Q: What does rev-vdW-DF2//r²SCAN+rVV10 give for the reaction [C2H6N]* + Ru(EtCp)2 → EtCp* + [C2H6N]Ru(EtCp) (Ru(EtCp)2 = bis(ethylcyclopentadienyl)ruthenium) at a full inhibitor layer of (dimethylamino)trimethylsilane (bound by SiMe3(NMe2) → SiC3H9* + C2H6N*; 1.1 per nm²) on (2×1)-O/Mo(110) with 1/2 ML of O at 3-fold sites (in-plane cell area 1.82 nm²) (remark: not checked against measurements; a structure isn't fully relaxed)?
A: The reaction energy (from the separated reactants to the separated products) is 3.05 eV.

Q: What does transition-state theory on optB88-vdW//r²SCAN+rVV10 give for the reaction C3H7O* + H2O → iPrOH + OH* at a full inhibitor layer of isopropanol (bound by iPrOH → C3H7O* + ½ H2; 3.8 per nm²) on pristine Ru(0001) (1.57 nm² supercell, gas pressure 10 Pa) (remark: r2SCAN+rVV10 missed its lab check on layers' densities and losses; a lower path may exist; a structure isn't fully relaxed; includes a rearrangement of the surface)?
A: The Arrhenius activation energy of the reaction from the adsorbed state (250 °C) is 0.62 eV and the log10 of the rate constant of the reaction from the adsorbed state in s⁻¹ (250 °C) is 7.3.